First-principles data

* monoclinic ZrMgK2Se2S2 in P2/m: hybrid DFT (HSE06) (remark: doubtful: it includes the strain energy of another functional's geometry) mixing energy relative to K2MgZrS4 and K2MgZrSe4 in the P2/m structure 2.852 meV per atom
* K2MgZrSe3S in Pm: PBEsol0 (remark: doubtful: it includes the strain energy of another functional's geometry) mixing energy relative to K2MgZrS4 and K2MgZrSe4 in the P2/m structure 0.754 meV per atom